Calculated properties

r2SCAN+rVV10 predicts that the etch step (*N)2(*NH)Si(NH2) + HF(g) → (*N)(*NH)SiF(NH2) + *NH (HF breaking the Si-N back bond (to *N)) on a-Si3N4 surface model with 4.3 NH2 sites and 4.3 NH sites per nm² (at the Si that starts bonded to N at 1.71, N at 1.71, N at 1.81 and N at 1.85 Å, whose 1.85 Å bond breaks, 1.16 nm² cell) (remark: its edge-sharing tetrahedra may be unusually reactive; one patch of a glass that a learned potential made; one site of one small amorphous model; the surface is metastable, as it has a lower form) has a product Si-F bond length (new bond) of 1.62 angstrom and a product N-H bond length (new bond) of 1.01 angstrom.

DFT-PBEsol predicts that a single Zr adatom at a triangular-microfacet step edge (B step) on the (111) face of Ir has an energy at the lower step edge relative to the terrace of -0.974 eV.

harmonic transition-state theory on rev-vdW-DF2 gives bond scission in CH3C(CH2)N* to give CH3CN* and CH2* on Si-terminated CoSi2(111) with a pre-existing N adlayer of 5.4 atoms per nm² (1.12 nm² cell) (remark: this method missed its lab check on clean surfaces' barriers; the surface itself rearranges; the layer rearranges into a lower form than its reference; the layer has a lower arrangement that the search missed; the barrier may be too high, as the path starts above the reactants' lowest state; may include a further rebuilding of the surface; the layer is metastable) a common logarithm of the rate constant of the back reaction in s⁻¹ per site, at 300 °C and unit coverages of 1.9.

r2SCAN+rVV10 gives the ligand transfer F* + HBr → Br* + HF, which hands Br to a top Hf atom (originally bonded to 5 F and 3 O) on fluorinated monoclinic HfO2(-111) surface at a F coverage of 18.3 nm⁻² (1.31 nm² cell) (remark: the starting site has a lower form; the surface is metastable, as it has a lower form) a zero-point energy contribution to the adsorption energy prior to reaction of 0.05 eV.

HSE06 on r2SCAN geometries predicts that a Ga atom (neighbours O at 1.84, 1.85 and 1.86 Å; H at 1.62 Å; nearest metal Zn at 3.01 Å; 1.62 Å from the defect) at an O vacancy holding one H (charge +1; as H on metal; the missing O was bonded to 2 Ga and 1 Zn; nearest metals Ga at 1.7 Å, Zn at 2.0 Å, Ga at 2.9 Å, Zn at 3.1 Å and Ga at 3.4 Å) in amorphous gallium-zinc oxide (1:5 Ga:Zn) (remark: such values missed their lab check; a learned potential made the glass) has a ⁷¹Ga quadrupole coupling C_Q (eQV_zz/h) of 8.2 MHz and an asymmetry ηQ of the quadrupole coupling tensor of 0.79.

harmonic transition-state theory on r2SCAN+rVV10//rev-vdW-DF2 predicts that the dissociation of adsorbed Si2H6 into 2 adsorbed SiH3 on Ru(0001) at an acac precoverage of 1.9 nm⁻² (1.59 nm² cell, acac: acetylacetonate) (remark: the same calculation in rev-vdW-DF2 missed its lab check on clean surfaces' barriers; a bond is so stretched that an adsorbate may be little more than its pieces; the barrier may be too high, as the path starts above the reactants' lowest state; an earlier saddle may be higher) has a common logarithm of the rate constant of the back reaction in s⁻¹ per site, at 300 °C and unit coverages of 0.9.

r2SCAN+rVV10 gives an unsupported 6-cation-layer slab model of the (100) surface of cubic fluorite CeO2 (Fm-3m) (with 1 × (O replaced by NH) on each face per 29 Å² cell) (remark: not checked against measurements; sensitive to the arrangement of H; the k-mesh can miss a band edge) an electron affinity from the bulk CBM, averaged over both surfaces of 4.67 eV.

DD-PBE0 on HSE06 geometries gives the (Vac(P)–S(P)) defect complex in InP (charge +1, spin 1/2, about C1 symmetry) (remark: this charge is never the stable one) a N↑ − N↓ summed over all In atoms of 0.65 electrons, a N↑ − N↓ summed over all P atoms of 0.33 electrons and a N↑ − N↓ summed over all S atoms of 0.02 electrons.

RPBE predicts that diffusion of the Si self-interstitial along the coincidence interface of tetragonal MoSi2(110) with TiN(001) (matched at 6:12 surface cells, rotated by 1.7°, TiN strained by 2.7% and -3.8%) (remark: the same calculation in r2SCAN missed its lab check; an idealized interface) has a defect formation energy at the boundary minus that of the same defect in bulk MoSi2 of -3.50 eV.

DFT-r2SCAN gives Ba on Al's site in zinc-blende AlP (F-43m) a net atomic charge of Ba from Bader analysis, defect charge state +3 of 1.40 e, a net atomic charge of Ba from Bader analysis, defect charge state +1 of 1.29 e, a net atomic charge of Ba from Bader analysis, defect charge state 0 of 1.26 e and a net atomic charge of Ba from Bader analysis, defect charge state -1 of 1.23 e.

HSE06//r2SCAN+rVV10 gives initially bare Si0.5Ge0.5(100), with buckled dimers (p(2×2)), after adsorbing 6.5 Cl per nm² (1.23 nm² cell) (remark: one random arrangement of the alloy; r2SCAN+rVV10 missed its lab check on level shifts) a change in the vacuum level from the unmodified surface, with potentials aligned deep in the slab of 1.17 eV.

DFT-HSE06 gives a-In-Si-Zn-O (In:Si:Zn = 3:1:2) containing an H_i defect (mean over 6 sites with 3 In around the hydroxyl's O, Fermi level at the conduction band minimum, against ½H2) (remark: a learned potential made the glass; not checked against measurements) a defect formation energy E^f[X^q] for q = +1 of -0.54 eV.